Calculated properties

[HSE06] InGaZnO4 in the amorphous phase, O vacancy (charge +1; the missing O was bonded to 2 In, 1 Ga and 1 Zn; nearest metals In at 2.1 Å, In at 2.2 Å, Ga at 2.4 Å, Zn at 2.5 Å and In at 3.2 Å) (remark: not checked against measurements; a learned potential made the glass): energy relative to the average of the states with one more and one fewer electron (positive means this form is never stable) = 0.47 eV